When NaMg4Sb3 (R-3m) is calculated with PET-MAD-S 1.6+D3(BJ) (machine-learned potential), the elastic tensor component C44 is 22.05 GPa, the Poisson's ratio (Voigt–Reuss–Hill average) is 0.210, the polycrystalline longitudinal sound velocity is 4.137 km/s, the transverse wave speed cT in a polycrystalline solid is 2.507 km/s and the Debye temperature from elastic constants is 274.3 K.
We ran DFT-PBEsol on tetragonal Cd3MgO4 (No. 115) and found that its lowest zone-center optical phonon frequency (negative if imaginary) is 60.20 cm⁻¹, its isotropic average of the lattice thermal conductivity tensor at room temperature is 12.12 W/m-K, its basal-plane (⊥ c) lattice thermal conductivity at room temperature is 14.15 W/m-K, its c-axis component of the lattice thermal conductivity tensor at room temperature is 8.050 W/m-K and its κl,avg (300 K, no isotope scattering) is 12.55 W/m-K.
When trigonal Hg4Cd4S7Se (No. 156) is calculated with r²SCAN-L (remark: doubtful: the gap is so narrow that the bands may be inverted), the mh* (harmonic average over directions) is 0.152 m_e.
When Mg2GaBiO6 (R3) (-4.5% biaxial strain in the (10-10) plane) is calculated with DFT-r2SCAN (remark: without LO-TO splitting), the maximum zone-center phonon frequency (no LO-TO splitting) is 700 cm⁻¹.
We ran TASK on NiO2F2 (P-1) and found that its electron band mass is 3.37 m_e.
When rhombohedral In2SSe2 (No. 166) is calculated with r²SCAN+D3(BJ), the mh* (harmonic average over directions) is 0.704 m_e.
When cubic ZnRuCs2C6N6 (No. 225) is calculated with DFT-r2SCAN (remark: doubtful), the electron band mass is 2.19 m_e.
We ran DFT-PBEsol on K4Na2PSb (P-6m2) and found that its lowest zone-center optical phonon frequency (negative if imaginary) is 54.22 cm⁻¹.
We ran sX-LDA on monoclinic TaScO4 (No. 15) and found that its calculated E_gap is 5.12 eV.
When KNa3Te2 (P-4m2) is calculated with AM05, the bulk elastic modulus is 19 GPa.
When trigonal YMgSiGe2 (No. 156) is calculated with DFT-PBEsol (remark: doubtful), the unscreened plasma frequency along c is 1.233 eV and the ρ0λ along c is 204.8 10⁻¹⁶ Ω m².
When triclinic LiS8 (No. 2) is calculated with rVV10 (remark: doubtful: the cells may differ in a second way, such as a distortion that only some of them made, so their differences needn't come from the stated change), the lowest zone-center optical phonon frequency (negative if imaginary) is 12.98 cm⁻¹.